Computed values

RPBE on rescaled r2SCAN geometries gives cleavage on the (011) plane of TiSi2 in Cmcm (C49 structure, axes a < c < b, a corrugated cut whose sides interlock by 0.40 Å, with Si outermost on both sides) (remark: not checked against measurements; this cut was chosen for its relaxed work, and a flat one may break fewer bonds) an unrelaxed cleavage energy (total for both faces) of 3.16 J/m² and a peak cohesive stress in unrelaxed cleavage, approximated by the stress at r2SCAN's peak-stress opening of 29.8 GPa.
r2SCAN meta-GGA predicts that cleavage on the (10-10) plane of IrAl₃ intermetallic in P6₃/mmc (Na₃As prototype, layer-splitting cleavage, Al termination on both fracture surfaces) (remark: not checked against measurements; this cut was chosen for its relaxed work, and a flat one may break fewer bonds) has an unrelaxed cleavage energy (total for both faces) of 2.63 J/m², a σ_max of the rigid traction–separation curve of 20.7 GPa, a displacement jump at peak traction of 0.45 Å and an unrelaxed work of separation per bond broken of 0.34 eV.
PBEsol on rescaled r2SCAN geometries gives cleavage on the (10-14) plane of Al2O3 in R-3c (corundum-type structure, a cut that shares one atomic plane's atoms between the two sides, with O outermost on both sides) (remark: not checked against measurements; this cut was chosen for its relaxed work, and a flat one may break fewer bonds) an unrelaxed cleavage energy (total for both faces) of 6.37 J/m² and a peak cohesive stress in unrelaxed cleavage, approximated by the stress at r2SCAN's peak-stress opening of 43.7 GPa.
PBEsol on rescaled r2SCAN geometries gives cleavage on the (001) plane of niobium arsenide (NbAs) in I4₁md (NbAs-type, cleaved between atomic layers 1.97 Å apart to give Nb- and As-terminated surfaces) (remark: not checked against measurements) an unrelaxed cleavage energy (total for both faces) of 4.53 J/m² and a peak cohesive stress in unrelaxed cleavage, approximated by the stress at r2SCAN's peak-stress opening of 30.7 GPa.
PBEsol on rescaled r2SCAN geometries gives cleavage on the (310) plane of Si in Fd-3m (a cut that shares one atomic plane's atoms between the two sides) (remark: not checked against measurements; may be of another magnetic state; this cut was chosen for its relaxed work, and a flat one may break fewer bonds) an unrelaxed cleavage energy (total for both faces) of 4.49 J/m² and a peak cohesive stress in unrelaxed cleavage, approximated by the stress at r2SCAN's peak-stress opening of 30.7 GPa.